Computed values

At the r²SCAN+rVV10 level, a (001)-oriented ferroelectric PbZr0.5Ti0.5O3 film (P4mm) sandwiched between short-circuited iridium-terminated IrAl(001) electrodes (17 cation planes thick, ending in (Zr,Ti)O2, ordered alloy, CsCl-type IrAl strained to fit the film, abrupt single-domain model, planes counted from the interface that the polarization points away from) (remark: not checked against measurements; the electrode is strained by up to 5.7%) shows a DOS at the Fermi level in cation layer 7 of 3.1e-06 per eV per cation, a DOS at the Fermi level in cation layer 8 of 2.7e-06 per eV per cation, a DOS at the Fermi level in cation layer 9 of 2.1e-06 per eV per cation, a DOS at the Fermi level in cation layer 10 of 2.9e-05 per eV per cation, a DOS at the Fermi level in cation layer 11 of 5.8e-05 per eV per cation and a DOS at the Fermi level in cation layer 12 of 0.00037 per eV per cation.

At the RPBE on rescaled r²SCAN geometries level, the helium interstitial (He_i) in WSi2 (I4/mmm) (p(He) = 1 bar, compound formation neglected) (remark: not checked against measurements) shows a log10 of the helium solubility (atoms per host atom) at 100 °C of -84.2, a log10 of the helium solubility (atoms per host atom) at 400 °C of -49.7 and a log10 of the helium solubility (atoms per host atom) at 800 °C of -33.8.

At the PBEsol level, layered hexagonal GaN doped with 33.3 cat% Gd, held flat (pinned to the wurtzite polymorph's (0001) surface mesh, biaxial in-plane strain of -1%, cation disorder from a single Ga32Gd16N48 SQS) (remark: not checked against measurements) shows an energy difference from the wurtzite film, E − E_film(wurtzite) of 365.3 meV per formula unit.

At the r²SCAN-D4//ωB97X-D3(BJ) level, the THF-loss channel leading to LaCl3⁻ in gas-phase DEA to LaCl3·THF (thf: tetrahydrofuran) (remark: not checked against measurements) shows a reaction threshold energy from thermochemistry at 0 K of -0.18 eV.

According to a mean-field microkinetic model on r²SCAN+rVV10//rev-vdW-DF2 (worse than guessing on published processes), three-step thermal ALD of Rh on Rh(211) using MeCpRh(CHD), then O3, then H2 (doses: 10 Pa for 2 s then 100 Pa for 10 s then 100 Pa for 10 s, with 5 s purges, chd: 1,3-cyclohexadiene) (remark: this model missed its lab check; every site acts as a step edge in the model; the precursor already loosens a ligand as it lands; the model has no sink for the precursor's carbon, so any that stays limits growth; no sign that the precursor is stable; the slab's lower magnetic state isn't used; the window has gaps) has an atomic layer deposition window, upper temperature (scanned 50–400 °C) of 400 °C.

At the HSE06 level, H_i near the SiO2/Al0.25Ga0.75N interfaces (polar faces of Al0.25Ga0.75N) (amorphous SiO2 on Al0.25Ga0.75N(0001) (metal polarity), interface 1, 1.0 Å into the SiO2, with 1 O bond(s) at charge +1 and 1 Ga bond(s) at charge -1) (remark: one site in one model; this method missed its lab check) shows an E(+1/-1) − EV, with EV of Al0.25Ga0.75N of 2.83 eV, a trap depth below the Al0.25Ga0.75N conduction band edge, +1/-1 transition of 0.89 eV, a defect level (+1/-1) above EV of a-SiO2 of 3.83 eV and a trap depth below the conduction band of amorphous SiO2, +1/-1 transition of 3.64 eV.

According to rev-vdW-DF2, SiCl3 adsorbed on the Si-terminated Mo3Si(110) surface pre-covered by 11.8 O nm⁻² (lateral cell area: 1.35 nm²) (remark: this method missed its lab check on clean surfaces; the surface itself rearranges; the layer has a lower arrangement that the search missed) has a formation energy E_f with respect to gaseous HCl, SiH4 and H2 of -3.05 eV.

At the PBE0-D3(BJ) on r²SCAN+rVV10 geometries level, the reaction La-O + HF → La-F + H-O of one molecule with one La-O bond in amorphous La2Hf2O7 (at one 2.39 Å bond picked for a low transition state, with the attacked La bonded to 8 O, and the leaving O to 1 Hf and 2 La at angles of 100° and 115° to the bond) (remark: the same calculation in r2SCAN+rVV10 missed its lab check on reaction energies; a learned potential made the glass; other bonds change too; the search is unsure in glasses with a metal; the molecule falls apart with no barrier; the attacked bond doesn't fully break; the energy may include a settling of the glass) shows an E(product) − E(empty glass) − E(free molecule) of -1.32 eV.

At the TASK on r²SCAN+rVV10 geometries level, a short-circuited TaN(111)/Hf0.5Zr0.5O2(001)/TaN(111) capacitor with a polar Pca2_1 film and Ta-terminated electrodes (abrupt-interface monodomain model, ordered alloy 8 cation planes thick, TaN (rock salt) epitaxially strained to the film, P vs. cubic fluorite, added O coverage of 1/2 per outermost cation at the upper interface, P toward the lower interface) (remark: the same calculation in HSE06 missed its lab check; an electrode reconstructed) shows an electron SBH at the interface on the tail side of the polarization vector of 0.95 eV, an electron barrier height for polarization directed toward the interface of 2.14 eV, a p-type SBH (polarization away from the interface) of 4.42 eV and a hole Schottky barrier height with polarization pointing toward the interface of 3.22 eV.

According to r²SCAN + transition-state theory with a kT/h prefactor, a V_O defect in the vicinity of the polar-face 4H-SiC/nitrided SiO2 interface (2.3 Å into the amorphous SiO2 from interface 1, the Si face, (0001), of 4H-SiC against nitrided SiO2, total charge 0, reaction: among the atoms of Si-Si + HF, a step that breaks Si-Si and F-H and forms Si-H, Si-H and Si-F) (remark: one path at one site in one model; a more direct path may be much lower; not checked against measurements) has a log10 of the ZPE-corrected forward rate constant in s⁻¹ at 125 °C of -6.2, a log10 of the ZPE-corrected forward rate constant in s⁻¹ at 400 °C of 1.9, a log10 of the backward rate constant in s⁻¹, including ZPE correction, at 125 °C of -4.6 and a log10 of the backward rate constant in s⁻¹, including ZPE correction, at 400 °C of 2.8.

According to rev-vdW-DF2//r²SCAN+rVV10, the reaction N(g) → N(surface) on initially adsorbate-free CoSi2(111) with an outermost Si-Co-Si trilayer, bearing 8.2 adsorbed N atoms per nm² (A = 1.10 nm² per surface cell) (remark: not checked against measurements; a rebuilt layer, which a real surface needn't reach) has a mean reaction energy between zero coverage and this coverage of -6.12 eV.

According to HSE06, a lithium–gallium defect pair (Li_Mg–Ga_Mg) in MgO (Fm-3m) (charge -1, spin 1/2, about C2v symmetry, nucleus: Mg with 6 O at 2.07 to 2.14 Å, 4.09 Å from the atom with the most spin, mean of 2 alike) (remark: this charge is never the stable one; the isotropic part lacks core polarization) has a ²⁵Mg HFC principal component Aii (smallest in magnitude) of -6.19 MHz, an intermediate-magnitude principal value of the ²⁵Mg hyperfine tensor of -6.19 MHz and a largest-magnitude principal value of the ²⁵Mg hyperfine tensor of -7.07 MHz.

According to r²SCAN on HSE06 geometries, Tc on Zr's site in monoclinic ZrO2 (P21/c) (charge +2, spin 1/2, about C1 symmetry, nucleus: O with 1 Tc at 1.97 Å and 3 Zr at 2.23 to 2.38 Å, 1.97 Å from the atom with the most spin) (remark: in a test radical the isotropic part was over 25% off the all-electron value) has an isotropic part of the ¹⁷O hyperfine tensor of -3.33 MHz and an axial component of the ¹⁷O hyperfine tensor, (A∥ − A_iso)/2 of -6.11 MHz.

According to r²SCAN, an O vacancy with added NH near the interface of amorphous HfO2 on amorphous SiO2 (0.3 Å into the amorphous HfO2 from interface 1) (remark: one site in one model; a metastable level in HSE06; the glass itself may hold the carrier; the same calculation in HSE06 missed its lab check) has a defect level (+2/+1) above EV of a-HfO2 of 0.19 eV and a defect level (+1/0) above EV of a-HfO2 of 0.29 eV.

According to binary-encounter-Bethe (BEB) theory on G0W0 levels//ωB97X-D3(BJ), gaseous Mg(NH2)2 (name: diamidomagnesium) (remark: not checked against measurements) has a total cross section for ionization by electron impact at 10 eV of 0.361 Å², a total cross section for ionization by electron impact at 12 eV of 1.01 Å², a total cross section for ionization by electron impact at 15 eV of 2.21 Å², a total cross section for ionization by electron impact at 20 eV of 4.26 Å², a total cross section for ionization by electron impact at 30 eV of 6.80 Å² and a total cross section for ionization by electron impact at 50 eV of 8.70 Å².

According to ωB97X-D3(BJ), an intermediate complex in the ligand exchange Rh(CH3)3F3 + Al(CH3)3 → Rh(CH3)4F2 + Al(CH3)2F in the gas phase (doublet, whose only reacting bonds are the old Al-C and the new Al-F, off the path) (remark: a species has a lower, rearranged form) has a ΔS with respect to the free reactants at 298 K and 1 bar of -143.3 J/(mol K).